First-principles data

## Ruddlesden–Popper Sr3Ti2O7, magnesium atom occupying a titanium lattice site, 1 in 8
HSE06 results
remark: doubtful: it includes the strain energy of another functional's geometry
substitution energy: 7.45 eV

## Ti3SnO8 (P2), chlorine atom occupying an oxygen lattice site (site 2 of 4), 1 in 32
HSE06 results
theoretical largest eigenvalue gap in the neighborhood of the Fermi level: 3.767 eV
theoretical highest occupied to lowest unoccupied eigenvalue gap: 0.000 eV